{"formula": "H-saturated Ge(111) (one H bonded to each top Ge atom) after 2.4 HCl per nm² have been adsorbed", "case": "removal of one surface atom as GeCl2(g), lateral cell area of 1.25 nm²", "xc": "HSE06//r2SCAN+rVV10", "remark": "not checked against measurements; a rebuilt layer, which a real surface needn't reach; an upper bound", "removal energy of the most easily removed site found, with surface species providing any ligands [eV]": 2.62}